Calculated properties

cubic diamond (carbon), complex formed by a substitutional aluminum atom and a substitutional boron atom, charge -1, spin 1/2, about C3v symmetry, nucleus: C with 3 C at 1.50 to 1.51 Å and 1 Al at 1.78 Å, 2.98 Å from the atom with the most spin, mean of 3 alike
functional: DD-PBE0 on HSE06 geometries
isotropic ¹³C hyperfine coupling constant: 9.27 MHz
anisotropic ¹³C HFC A_aniso (A∥ = A_iso + 2A_aniso): 3.14 MHz
atomic spin population (Voronoi partitioning): 0.022 electrons

4H-carborundum, complex formed by a vanadium substitutional on silicon and an interstitial fluorine atom, 4H polytype, charge +1, spin 1/2, on the quasi-cubic site of Si, about C1 symmetry, nucleus: C with 3 Si at 1.82 to 1.87 Å and 1 V at 1.99 Å, 1.99 Å from the atom with the most spin
functional: r2SCAN on HSE06 geometries
remark: in a test radical the isotropic part was over 25% off the all-electron value
isotropic ¹³C hyperfine coupling constant: -7.02 MHz
anisotropic ¹³C HFC A_aniso (A∥ = A_iso + 2A_aniso): 2.87 MHz